Simulation summary

monoclinic Cs2Mg2Br2ClI3 (space group Pm)
functional: DFT (PBEsol)
average bond length from Br to its 2 closest atoms: 2.645 angstrom
average bond length from Cl to its 2 closest atoms: 2.468 angstrom

TiZrSnSiO8 (space group P-1)
functional: DFT (r2SCAN)
computed band gap: 2.0 eV

trigonal B6P5N (space group P31m)
functional: DFT (r2SCAN)
harmonic mean of the directional hole effective masses: 0.366 m_e

rhombohedral PbGe4C5 (space group R3m)
functional: GFN1-xTB (tight binding)
electron effective mass: 0.34 m_e

monoclinic Cd3HgZnSe5 (space group Cm)
functional: DFT (PBEsol)
formation enthalpy: -0.5 eV/atom

monoclinic ZrHfO4 (space group P2/c)
functional: DFT (PBEsol)
lattice parameter along the a axis: 5.639 angstrom
lattice constant b: 5.639 angstrom
c lattice constant: 5.983 angstrom
ρ_calc: 6.602 g/cc
⟨dNN⟩: 2.052 angstrom
conventional unit-cell parameter β: 118.1 °

tetragonal InAlN2 (space group I-42d), (110) slab, 6.7-Å-thick slab
functional: DFT (PBE)
electron affinity (EA): 4.3 eV

SnSiS2Te2 (space group Pm)
functional: r2SCAN+rVV10
near-Fermi-level density of states (DOS, window half-width ≈ 0.2 eV): 0.317 states/eV per atom